Calculated properties

r2SCAN+rVV10 run on HgSnSe (#67) finished: formation energy from the elements = -0.28 eV per atom
r2SCAN+rVV10 run on Ti(CO3)2 (#14) finished: atomic volume = 10.6 Å3/atom
r2SCAN+rVV10 run on Zr2WSe7 (#164) (remark: the magnetic order is undecided) finished: maximum atomic magnetic moment μ_max = 0.18 μB, J_s = 0.02 T, absolute DOS spin polarization at E_F = 3 %, ferromagnetic stabilization energy relative to the lowest competing magnetic order = 0.0 meV per magnetic atom
r2SCAN run on LiMnCoGe (F-43m) finished: modulus of elasticity in shear = 78 GPa, Young's modulus = 189 GPa
HSE06 run on ZnGe(NH3)2S3 (#146) finished: atomic volume = 23.2 Å3/atom
r2SCAN+rVV10 run on Sr2CdO2I2(011) surface (#14) finished: ionization potential (IP) = 5.58 eV
HSE06 run on BiOsO4 (#2) finished: net spin moment = 0.00 μ_B/atom
r2SCAN+rVV10 run on RuPd3P5 (#14) finished: mass per unit volume = 6.78 g cm⁻³, decomposition energy (negative if stable) = 143 meV per atom, E_coh = 4.62 eV per atom, electronic density of states at the Fermi level N(E_F) = 0.28 per eV per atom
r2SCAN run on Sc2CrMoN5 (#2) finished: net spin moment = 0.00 μ_B/atom
PBEsol+DMFT at 600 K with a fixed double counting, paramagnetic run on Cu9GeV3Se12 (Cmm2), double counting: fixed, bands: pbesol, kelvin: 600 finished: energy gap from paramagnetic DMFT = 0.0 eV, effective mass enhancement from dynamical mean-field theory = 2.01, DMFT Sommerfeld coefficient C_el/T per formula unit = 77.3 mJ/(mol K²), DMFT long-time local moment along one axis in the paramagnetic state, maximum over sites = 1.47 μB, maximum root-mean-square z component of the instantaneous local moment in DMFT = 2.21 μB
r2SCAN run on ReFeNi2 (#12) (remark: the magnetic order is undecided) finished: maximum atomic magnetic moment μ_max = 3.30 μB, J_s = 1.00 T, absolute DOS spin polarization at E_F = 35 %, ferromagnetic stabilization energy relative to the lowest competing magnetic order = 0.0 meV per magnetic atom
r2SCAN run on ZrTa2C2 (#166), spin polarization neglected finished: atomic volume = 13.5 Å3/atom
r2SCAN+U run on Mo2Si2O7 (#12) finished: formation energy from the elements = -2.55 eV per atom
r2SCAN run on Zr2FeRh (#225) finished: net spin moment = 0.27 μ_B/atom
r2SCAN+U run on AgCuFeCrO4 (#26) finished: atomic volume = 11.7 Å3/atom
r2SCAN run on C15b MgCu4Sn(110) surface finished: surface energy σ = 1.39 J/m2
r2SCAN run on SrLuYO4 (#174) finished: atomic volume = 14.4 Å3/atom
r2SCAN run on Cs4ScMg3Mn4Bi8 (#131) finished: formation energy from the elements = -0.42 eV per atom
r2SCAN run on LiMn2Sn (#139) finished: maximum atomic magnetic moment μ_max = 4.04 μB, J_s = 0.00 T, absolute DOS spin polarization at E_F = 0.00 %, ferromagnetic stabilization energy relative to the lowest competing magnetic order = -56.9 meV per magnetic atom
r2SCAN+rVV10 run on MoPt3P5 (#29) finished: formation energy from the elements = -0.60 eV per atom
r2SCAN run on BiPO4 (Cmcm) finished: modulus of elasticity in shear = 34 GPa, Young's modulus = 86 GPa
r2SCAN run on Ti2C(310) surface (#224) (remark: perhaps lowered by a distortion) finished: surface energy σ = 0.10 J/m2
r2SCAN run on CsNa2YBi2 (#57) finished: mass per unit volume = 4.81 g cm⁻³, decomposition energy (negative if stable) = 28 meV per atom, E_coh = 2.64 eV per atom
r2SCAN+rVV10 run on Bi2Ge2S5 (Pnma) finished: atomic volume = 22.8 Å3/atom